Simulation summary

## Ru2YSiP (I4mm, No. 107)
r²SCAN results
unscreened Drude plasma frequency ħω_p: 4.79 eV
minimum Drude plasma frequency over polarization directions: 4.15 eV
solar absorptance of an opaque sample: 49 %
T_lum (film thickness 10 nm): 31 %
mean ε2 over 800–2500 nm (interband only, no Drude term): 19

## Ba2AgZn2 intermetallic (C2/m, No. 12)
r²SCAN results
unscreened Drude plasma frequency ħω_p: 2.68 eV
minimum Drude plasma frequency over polarization directions: 2.19 eV
lowest-energy plasmon: 7.41 eV
−Re(ε)/Im(ε) at a wavelength of 633 nm: 1.1
solar absorptance of an opaque sample: 34 %
T_lum (film thickness 10 nm): 45 %

## LaCuGa2Al intermetallic (I-4m2, No. 119)
r²SCAN results
unscreened Drude plasma frequency ħω_p: 4.26 eV
minimum Drude plasma frequency over polarization directions: 3.51 eV
lowest-energy plasmon: 13.92 eV
solar absorptance of an opaque sample: 43 %
T_lum (film thickness 10 nm): 20 %
width of the hyperbolic region: 0.00 eV

## TaZn intermetallic (Cmme, No. 67)
r²SCAN results
unscreened Drude plasma frequency ħω_p: 5.39 eV
minimum Drude plasma frequency over polarization directions: 3.88 eV
lowest-energy plasmon: 19.00 eV
−Re(ε)/Im(ε) at a wavelength of 633 nm: 0.01
solar absorptance of an opaque sample: 39 %
T_lum (film thickness 10 nm): 22 %

## AuY4C2S (P-6m2, No. 187)
r²SCAN results
unscreened Drude plasma frequency ħω_p: 2.24 eV
minimum Drude plasma frequency over polarization directions: 1.28 eV
lowest-energy plasmon: 12.95 eV
solar absorptance of an opaque sample: 60 %
T_lum (film thickness 10 nm): 26 %
width of the hyperbolic region: 0.00 eV

## Ag2SnSbSe4 (I4/mmm)
r2SCAN+rVV10 results
unscreened Drude plasma frequency ħω_p: 3.90 eV
minimum Drude plasma frequency over polarization directions: 3.78 eV
lowest-energy plasmon: 16.21 eV
−Re(ε)/Im(ε) at a wavelength of 633 nm: 0.26
solar absorptance of an opaque sample: 40 %
T_lum (film thickness 10 nm): 26 %

## Zr4Au3In intermetallic (P4/mmm, No. 123)
r²SCAN results
unscreened Drude plasma frequency ħω_p: 4.82 eV
minimum Drude plasma frequency over polarization directions: 4.21 eV
lowest-energy plasmon: 12.87 eV
−Re(ε)/Im(ε) at a wavelength of 633 nm: 0.10
solar absorptance of an opaque sample: 41 %
T_lum (film thickness 10 nm): 37 %

## yttrium chromium carbide YCr2C2 (Fddd, No. 70)
r²SCAN results
unscreened Drude plasma frequency ħω_p: 2.09 eV
minimum Drude plasma frequency over polarization directions: 1.77 eV
lowest-energy plasmon: 9.92 eV
solar absorptance of an opaque sample: 49 %
T_lum (film thickness 10 nm): 31 %
width of the hyperbolic region: 0.00 eV

## NbPtCu4 intermetallic (F-43m, No. 216)
r²SCAN results
unscreened Drude plasma frequency ħω_p: 3.70 eV
lowest-energy plasmon: 15.56 eV
solar absorptance of an opaque sample: 41 %
T_lum (film thickness 10 nm): 17 %
mean ε2 over 800–2500 nm (interband only, no Drude term): 40

## PtZr6Br15 (Im-3m)
r2SCAN+rVV10 results
unscreened Drude plasma frequency ħω_p: 1.14 eV
lowest-energy plasmon: 19.27 eV
solar absorptance of an opaque sample: 79 %
T_lum (film thickness 10 nm): 73 %
mean ε2 over 800–2500 nm (interband only, no Drude term): 0.61

## BaIrAgIn2 intermetallic (P4/mmm, No. 123)
r²SCAN results
unscreened Drude plasma frequency ħω_p: 2.80 eV
minimum Drude plasma frequency over polarization directions: 2.31 eV
lowest-energy plasmon: 10.70 eV
solar absorptance of an opaque sample: 59 %
T_lum (film thickness 10 nm): 30 %
width of the hyperbolic region: 0.00 eV

## iridium copper boride Ir2CuB2 (I4/mmm, No. 139)
r²SCAN results
unscreened Drude plasma frequency ħω_p: 4.32 eV
minimum Drude plasma frequency over polarization directions: 1.36 eV
solar absorptance of an opaque sample: 48 %
T_lum (film thickness 10 nm): 20 %
width of the hyperbolic region: 0.61 eV
mean ε2 over 800–2500 nm (interband only, no Drude term): 11